DFT results

formula & symmetry & system & functional & remark & result \\
\hline
ordered Sn$_{0.5}$Ge$_{0.5}$ & P4/nmm & arsenic dopant on a germanium site, 1 in 16 & r2SCAN & - & density of states within about 0.4 eV of the Fermi energy 0.508 states/eV per atom \\
TiPtSe3Te & Cm & sheet, 2 layers & PBE+D3(BJ) & doubtful & WF 4.50 eV \\
Zr3TiO8 & I-42m & - & r2SCAN & - & calculated largest eigenvalue gap in the neighborhood of the Fermi level 3.837 eV; calculated energy separation between the highest filled and lowest empty states 3.837 eV \\
Ge3Si3N8 & P-6 & Bi substituting for Ge, 1 in 6 & PBEsol & - & substitution energy 5.08 eV \\
GaAs & - & (110) slab, about 10 Å thick & PBEsol & - & valence band maximum below the vacuum level 4.96 eV \\
WReO$_6$ & P4/mmm & tantalum dopant on a tungsten site, 1 in 4 & PBEsol & doubtful & density of states within about 0.4 eV of the Fermi energy 0.154 states/eV per atom \\
WHfO4 & Pmmm & Nb substituting for Hf (site 2 of 2), 1 in 6 & rSCAN & doubtful: the cells may differ in a second way, such as a distortion that only some of them made, so their differences needn't come from the stated change & density of states within about 0.4 eV of the Fermi energy 0.459 states/eV per atom \\
TiNbRu$_2$ & P4/mmm & - & PBE & - & C$_{13}$ 179.0 GPa; C$_{33}$ 314.2 GPa; C$_{44}$ 85.39 GPa \\
Mn3Fe3SbP2 & P-6 & - & LDA & - & net magnetic moment μ 1.39 μB per atom \\
MoN & I4/mmm & (110)-oriented surface, 8.0 Å film & PBEsol & - & surface energy 1.99 J/m² \\
TeSe & C2 & - & r2SCAN+D3(BJ) & - & Debye temperature from elastic constants 160.2 K \\
LaYCu$_2$Sb$_4$ & P4mm & barium dopant on a lanthanum site, 1 in 4 & r2SCAN+D3(BJ)-ATM & doubtful: it includes the strain energy of another functional's geometry & substitution energy 1.05 eV \\